BrCl3Cs2F2Ge (Fmm2, orthorhombic) was studied in PET-MAD-S 1.6 (machine-learned potential) (remark: doubtful: the cell and its end members may not have kept one structure), where its energy of mixing from Cs2GeF2Cl4 and Cs2GeF2Br4 in the I4/mmm structure equals 1.698 meV/atom. Br3ClCs2F2Ge (Fmm2, orthorhombic) was studied in hybrid DFT (HSE06) (remark: doubtful: the cell and its end members may not have kept one structure), where its energy of mixing from Cs2GeF2Cl4 and Cs2GeF2Br4 in the I4/mmm structure equals 1.904 meV/atom.